First-principles data

Task: estimate the rev-vdW-DF2 result for the band of the antisymmetric C-H stretch of CH3 bonded to Al (2 modes per cell) at the reacting site before the step O-AlMe(OiPr)* + H2O → O-Al(OH)(OiPr)* + CH4 (earlier: AlMe2(OiPr) monomer binds at O-H and loses Me as CH4) on a-InGaZnO4 with 6.9 surface OH sites per nm² (1.2 nm² surface cell) (remark: one small patch, and a learned potential made the glass).
Answer: bond length averaged over the stretching bonds 1.103 Å

Q: What does rev-vdW-DF2 give for the band of the antisymmetric Hf-O stretch of OH bonded to Hf (the lower in wavenumber of 2 such; one mode per cell) at the reacting site before the step O-H* + O-Hf(OH)3* → (O)2Hf(OH)2* + H2O (earlier: HfCl4 binds at O-H and loses Cl as HCl, then H2O replaces the grafted group's Cl with OH, releasing HCl (three times)) on hydroxylated α-Al2O3(0001), with 15.3 bridging OH per nm² (1.4 nm² cell)?
A: The bond length averaged over the stretching bonds is 2.034 Å.

Task: estimate the GGA-PBEsol result for the band of the Si-O stretch of OH bonded to Hf and Si (one mode per cell) at the reacting site after the step O-HfI3* + H → O-HfI2* + HI (earlier: HfI4 binds at O-H and loses I as HI) on α-cristobalite SiO2(101) surface with 4.9 single silanol groups per nm² (1.6 nm² surface cell) (remark: the product may have lower forms).
Answer: bond length averaged over the stretching bonds 1.694 Å

Task: estimate the GGA-PBEsol result for the band of the N-H stretch of weakly hydrogen-bonded NH bonded to two Si (3 modes per cell) at the reacting site after the step N-H* + HfCl4 → N-HfCl3* + HCl on β-Si3N4(10-10) with surface densities of 4.5 nm⁻² for NH2 and 4.5 nm⁻² for NH (1.3 nm² surface cell) (remark: the product may have lower forms).
Answer: bond length averaged over the stretching bonds 1.027 Å

Task: estimate the GGA-PBEsol result for the band of the antisymmetric N-H stretch of weakly hydrogen-bonded NH2 bonded to two Hf (one mode per cell) at the reacting site after the step N-H* + MoO2Cl2 → N-MoO2Cl* + HCl on m-HfO2(001), aminated, with bridging NH2 and bridging OH densities of 3.8 and 3.8 per nm² respectively (1.1 nm² surface cell) (remark: the product may have lower forms).
Answer: bond length averaged over the stretching bonds 1.027 Å

Task: estimate the rev-vdW-DF2 result for the band of the C-H stretch of CH3 bonded to N (the lower in wavenumber of 2 such; one mode per cell) at the reacting site after the step HfCp(NMe2)3 → Hf(C5H5)(NMe2)2* + NMe2* on bare buckled-dimer Si(100)-p(2×2) surface (1.2 nm² surface cell) (remark: the product may have lower forms).
Answer: bond length averaged over the stretching bonds 1.114 Å

Q: What does GGA-PBEsol give for the band of the C-H stretch of CH3 bonded to O (the 2nd highest in wavenumber of 3 such; one mode per cell) at the reacting site before the step OMe* + H* → MeOH (earlier: MeOH dissociates at a bond to H) on bare Ir(111) surface (1.0 nm² surface cell)?
A: The bond length averaged over the stretching bonds is 1.139 Å.

Q: What does rev-vdW-DF2 give for the band of the antisymmetric C-H stretch of CH3 bonded to Ga and Mo (one mode per cell) at the reacting site after the step GaMe3 → GaMe2* + Me* on bare Mo(110) (1.1 nm² cell) (remark: the product may have lower forms)?
A: The bond length averaged over the stretching bonds is 1.102 Å.